the reaction Ru(C6H6)(chd)* → Ru(C6H6)* + chd* on Ru(10-15) precovered with 11.8 H per nm² (1.69 nm² cell, chd: 1,3-cyclohexadiene) was studied in harmonic transition-state theory on r2SCAN+rVV10//rev-vdW-DF2 (remark: the same calculation in rev-vdW-DF2 missed its lab check on clean surfaces' barriers; an adsorbate's ring lies on the surface, and has nearly left its metal; DFT didn't follow the whole path; may be too fast, as any rise to the separated fragments isn't counted), where its log10 of the forward rate constant in s⁻¹ (200 °C) equals 8.0, its log10 of the forward rate constant in s⁻¹ (300 °C) equals 9.0 and its log10 of the forward rate constant in s⁻¹ (400 °C) equals 9.7. Within harmonic transition-state theory on RPBE//rev-vdW-DF2, Al(CH3)2Cl* → Al(CH3)2* + Cl* on Al/Rh-terminated RhAl(110) with 7.9 preadsorbed CH3 per nm² (in-plane cell area 1.01 nm²) (remark: the saddle has no imaginary mode on a rigid slab; the layer rearranges into a higher form than its reference, and a lower one may exist; may be too fast, as any rise to the separated fragments isn't counted; the reactant is unbound in this method, so this means little) is found to have a log10 of the forward rate constant in s⁻¹ (200 °C) of -27.9, a log10 of the forward rate constant in s⁻¹ (300 °C) of -21.2 and a log10 of the forward rate constant in s⁻¹ (400 °C) of -16.5. Within harmonic transition-state theory on rev-vdW-DF2, the reaction Sc(Me-amd)Cp2* → Sc(cyclo[CCHCHCHCH])(Me-amd)(Cp)* + H* on Al/Sc-terminated Al3Sc(111) precovered with 2.0 Me-amd per nm² (2.03 nm² cell, Me-amd: N,N'-dimethylacetamidinate) (remark: this method missed its lab check on clean surfaces' barriers; may be too fast, as any rise to the separated fragments isn't counted) is found to have a log10 of the forward rate constant in s⁻¹ (200 °C) of 0.2, a log10 of the forward rate constant in s⁻¹ (300 °C) of 2.2, a log10 of the forward rate constant in s⁻¹ (400 °C) of 3.7 and a log10 of the reaction probability per collision from the gas (300 °C, if the layer doesn't block it) of -9.6. Within harmonic transition-state theory on r2SCAN+rVV10//rev-vdW-DF2, the elementary step Ir(CH2CCH2)(CO)3* → Ir(CO)3* + CH2CCH2* over Ir(111) in the presence of 6.2 preadsorbed CH3C species per nm² (in-plane cell area 1.61 nm²) (remark: the same calculation in rev-vdW-DF2 missed its lab check on clean surfaces' barriers; an adsorbed state may be short-lived) is found to have a log10 of the forward rate constant in s⁻¹ (200 °C) of 9.4, a log10 of the forward rate constant in s⁻¹ (300 °C) of 10.0 and a log10 of the forward rate constant in s⁻¹ (400 °C) of 10.4. the decomposition of chemisorbed or physisorbed RuO3 to surface-bound RuO2 and O on Al/Ru-terminated RuAl(110) was studied in harmonic transition-state theory on RPBE//rev-vdW-DF2 (remark: the barrier may be far too high, as the top wasn't joined to the reactant; no saddle, as the path falls straight to the products), where its log10 of the forward rate constant in s⁻¹ (200 °C) equals 5.9, its log10 of the forward rate constant in s⁻¹ (300 °C) equals 7.0, its log10 of the forward rate constant in s⁻¹ (400 °C) equals 7.7, its log10 of the backward rate constant in s⁻¹ (300 °C, per site at unit coverages) equals 4.8 and its log10 of the reaction probability per collision from the gas (300 °C) equals 0.0. the reaction Al(dmap)Cl* → Al(dmap)* + Cl* on Al-terminated Ni2Al3(10-11) (dmap: 1-dimethylamino-2-propoxide) was studied in harmonic transition-state theory on r2SCAN+rVV10//rev-vdW-DF2 (remark: the same calculation in rev-vdW-DF2 missed its lab check on barriers; an earlier saddle may be higher), where its log10 of the forward rate constant in s⁻¹ (200 °C) equals 8.3, its log10 of the forward rate constant in s⁻¹ (300 °C) equals 9.0, its log10 of the forward rate constant in s⁻¹ (400 °C) equals 9.5 and its log10 of the backward rate constant in s⁻¹ (300 °C, per site at unit coverages) equals 9.1. Within harmonic transition-state theory on optB88-vdW//rev-vdW-DF2, the reaction CH2C(O)CHC(CH)O* → CH2C(O)CHC(C)O* + H* on Rh(100) (remark: the same calculation in rev-vdW-DF2 missed its lab check on barriers) is found to have a log10 of the forward rate constant in s⁻¹ (200 °C) of 7.4, a log10 of the forward rate constant in s⁻¹ (300 °C) of 8.6, a log10 of the forward rate constant in s⁻¹ (400 °C) of 9.4 and a log10 of the backward rate constant in s⁻¹ (300 °C, per site at unit coverages) of 6.7. the reaction Mo(C6H6)2* + O* → Mo(cyclo[CCHCHCHCHCH])(C6H6)* + OH* on Mo(321) was studied in harmonic transition-state theory on rev-vdW-DF2 (remark: this method missed its lab check on barriers; an adsorbate's ring lies on the surface, and has nearly left its metal; the barrier may be far too high, as the path may not begin at the reactant's lowest pose), where its log10 of the forward rate constant in s⁻¹ (200 °C, per site at unit coverages) equals -1.9, its log10 of the forward rate constant in s⁻¹ (300 °C, per site at unit coverages) equals 0.6, its log10 of the forward rate constant in s⁻¹ (400 °C, per site at unit coverages) equals 2.3 and its log10 of the backward rate constant in s⁻¹ (300 °C, per site at unit coverages) equals 1.1. Within harmonic transition-state theory on r2SCAN+rVV10//rev-vdW-DF2, the elementary step *HfNF2 → *HfF2 + *N on the Hf/N-terminated (100) facet of HfN (remark: the same calculation in rev-vdW-DF2 missed its lab check on barriers; the saddle has no imaginary mode on a rigid slab; a much lower path may exist) is found to have a log10 of the forward rate constant in s⁻¹ (200 °C) of -17.9, a log10 of the forward rate constant in s⁻¹ (300 °C) of -12.4, a log10 of the forward rate constant in s⁻¹ (400 °C) of -8.5 and a log10 of the backward rate constant in s⁻¹ (300 °C, per site at unit coverages) of 6.8. the reaction SiF4* → SiF3* + F* on Si-terminated Mo5Si3(110) was studied in harmonic transition-state theory on rev-vdW-DF2 (remark: this method missed its lab check on barriers), where its log10 of the forward rate constant in s⁻¹ (200 °C) equals 3.1, its log10 of the forward rate constant in s⁻¹ (300 °C) equals 4.6, its log10 of the forward rate constant in s⁻¹ (400 °C) equals 5.7, its log10 of the backward rate constant in s⁻¹ (300 °C, per site at unit coverages) equals 1.2 and its log10 of the reaction probability per collision from the gas (300 °C) equals -8.5. Within harmonic transition-state theory on r2SCAN+rVV10//rev-vdW-DF2, the AlI4* → AlI3* + I* step on a η2-CuAl(001) slab with Al/Cu termination, Miller indices referred to axes b < c < a (remark: the same calculation in rev-vdW-DF2 missed its lab check on barriers) is found to have a log10 of the forward rate constant in s⁻¹ (200 °C) of 11.8, a log10 of the forward rate constant in s⁻¹ (300 °C) of 11.9, a log10 of the forward rate constant in s⁻¹ (400 °C) of 11.9 and a log10 of the backward rate constant in s⁻¹ (300 °C, per site at unit coverages) of 10.8. Within harmonic transition-state theory on r2SCAN+rVV10//rev-vdW-DF2, breakdown of CCHCO already adsorbed on platinum (111) into CHC* and CO* (remark: the same calculation in rev-vdW-DF2 missed its lab check on barriers) is found to have a log10 of the forward rate constant in s⁻¹ (200 °C) of 5.3, a log10 of the forward rate constant in s⁻¹ (300 °C) of 6.8, a log10 of the forward rate constant in s⁻¹ (400 °C) of 7.9 and a log10 of the backward rate constant in s⁻¹ (300 °C, per site at unit coverages) of 4.2. Within harmonic transition-state theory on optB88-vdW//rev-vdW-DF2, the decomposition of adsorbed HCN to adsorbed CH and adsorbed N on silicon-terminated TaSi2(10-12) with 7.9 preadsorbed silicon atoms per square nanometer (in-plane cell area 1.53 nm²) (remark: the same calculation in rev-vdW-DF2 missed its lab check on clean surfaces' barriers) is found to have a log10 of the forward rate constant in s⁻¹ (200 °C) of 1.7, a log10 of the forward rate constant in s⁻¹ (300 °C) of 3.7, a log10 of the forward rate constant in s⁻¹ (400 °C) of 5.1 and a log10 of the reaction probability per collision from the gas (300 °C) of -1.2. the reaction C5H6* → C5H5* + H* on the Cu(111) surface was studied in harmonic transition-state theory on RPBE//rev-vdW-DF2 (remark: the reactant is unbound in this method, so this means little), where its log10 of the forward rate constant in s⁻¹ (200 °C) equals 6.6, its log10 of the forward rate constant in s⁻¹ (300 °C) equals 7.7 and its log10 of the forward rate constant in s⁻¹ (400 °C) equals 8.6. the reaction Ni(CH2CHCH)(Cp)* → Ni(Cp)* + CH2CHCH* on Al-terminated NiAl(100) was studied in harmonic transition-state theory on optB88-vdW//rev-vdW-DF2 (remark: the same calculation in rev-vdW-DF2 missed its lab check on barriers; an earlier saddle may be higher), where its log10 of the forward rate constant in s⁻¹ (200 °C) equals 12.1, its log10 of the forward rate constant in s⁻¹ (300 °C) equals 12.4, its log10 of the forward rate constant in s⁻¹ (400 °C) equals 12.6 and its log10 of the backward rate constant in s⁻¹ (300 °C, per site at unit coverages) equals 3.7. Within harmonic transition-state theory on rev-vdW-DF2, the reaction Co(acac)3* → Co(acac)2* + acac* on Si-terminated CoSi2(111) precovered with 16.1 Si per nm² (1.49 nm² cell, acac: acetylacetonate) (remark: this method missed its lab check on clean surfaces' barriers; the barrier may be far too high, as the path may not begin at the reactant's lowest pose; DFT didn't follow the whole path; may be too fast, as any rise to the separated fragments isn't counted) is found to have a log10 of the forward rate constant in s⁻¹ (200 °C) of -3.2, a log10 of the forward rate constant in s⁻¹ (300 °C) of 0.2, a log10 of the forward rate constant in s⁻¹ (400 °C) of 2.5 and a log10 of the reaction probability per collision from the gas (300 °C) of -7.4.